With r2SCAN+rVV10, we obtain for SiMe4 adsorbed on hydroxylated bixbyite Y2O3(111), with 3.1 bridging OH per nm² (molecular adsorption, coverage 0.52 nm⁻²) a length of the shortest adsorbate-to-surface H-Y bond of 2.67 Å and a largest Si-C bond length change upon adsorption of 0.013 Å.